Compound & Case & Theory & Remark & Result \\
\hline
amorphous Si3N4 with 4.3 NH2 and 4.3 NH per nm² & reaction N-H* + ZrCp(NMe2)3 → N-Zr(NMe2)3* + CpH (ZrCp(NMe2)3 = (cyclopentadienyl)tris(dimethylamido)zirconium), 1.16 nm² cell & r2SCAN+rVV10 & includes a surface proton's move; its edge-sharing tetrahedra may be unusually reactive; one patch of a glass that a learned potential made; the slab has a lower form & final-state (FS) bond length of the new Zr–N bond 2.53 angstrom \\
hydroxylated α-cristobalite SiO2(101) with 4.9 single silanols per nm² & reaction O-Zr(NEtMe)3* + NH3 → O-Zr(NH2)(NEtMe)2* + HNEtMe (co-reactant's ligand exchange; following O-H* + Zr(NEtMe)4 → O-Zr(NEtMe)3* + HNEtMe; the grafted Zr is bonded to one O and one OH of the surface), 1.63 nm² supercell & r2SCAN+rVV10 & - & formed Zr-N bond length in the final state (FS) 2.07 angstrom; formed H-O bond length in the final state (FS) 0.99 angstrom \\